With r2SCAN+rVV10, we obtain for monoclinic Cs2Na2NpSe4 [C2/m, monoclinic] a μ_0M_s of 0.12 T. Calculations on rhombohedral K2U(BO3)2 [R-3m, rhombohedral] with r2SCAN+U yield a μ_0M_s of 0.15 T.